formula & space group & case & theory & remark & hole mass (harmonic mean over directions) [m_e] \\
\hline
triclinic Lu$_3$CuO$_6$ & P$\bar{1}$ & +3% uniaxial strain along [010], other dimensions held & r²SCAN & doubtful & 1.363 \\